At the r2SCAN+rVV10 + harmonic transition-state theory on rescaled r2SCAN geometries and vibrations level, interstitial bromine diffusion in Ni$_{3}$Si in Pm-3m (ground state Br on a Si site with the Si atom pushed out, 1 bar each of HBr and H$_{2}$, dilute limit, no compound formation) (remark: not checked against measurements; the small cell strains the interstitial, raising its energy; the small cell strains the saddle, raising its energy; one saddle of the network is mostly a move of host atoms, with an assumed prefactor; reaching this path from the most stable site may cost more) shows a log10 of the permeability in atoms/(m s) (100 °C) of -105.0, a log10 of the permeability in atoms/(m s) (400 °C) of -50.6 and a log10 of the permeability in atoms/(m s) (800 °C) of -25.3.
According to transition-state theory on HSE06-D3(BJ)//r2SCAN+rVV10, the etch step (*C)2CH2 → the surface without it + CH2(g) (CH2 leaving; once the site has reacted with 1 H2) on 1 ML H on diamond(111), i.e. one H atom per top-layer C atom (computational cell spanning 0.88 nm² in the surface plane) (remark: r2SCAN+rVV10 missed its lab check on barriers; a spin crossing wasn't calculated; the path was followed in a higher electronic state) has a log10 of the rate constant of crossing the barrier in s⁻¹ (25 °C) of -57.0, a log10 of the rate constant of crossing the barrier in s⁻¹ (250 °C) of -26.0 and a log10 of the rate constant of crossing the barrier in s⁻¹ (600 °C) of -9.3.
At the r2SCAN ΔSCF on r2SCAN+rVV10 geometries level, a C atom (bonded to 3 H and N; one of 6 alike) of intact adsorbed HfCp(NMe2)3 on bare (110)-oriented tungsten surface (adsorbate coverage of 0.88 per nm²) (remark: not checked against measurements; partly dissociated, with a bond stretched by over 18%) shows an initial-state part of the C 1s shift (relative to C bonded to 3 H and N in gaseous HfCp(NMe2)3, after adding the adsorbate-free surface's work function) of 1.49 eV.
According to RPBE on rescaled rev-vdW-DF2 geometries, one Sc-for-Al substitution 4.0 Å deep in Al$_{3}$Ti(110) with Al termination (remark: the same calculation in rev-vdW-DF2 missed its lab check on pure metals) has a substitution energy (Sc taken from solid Sc, Al returned to solid Al) of 0.59 eV.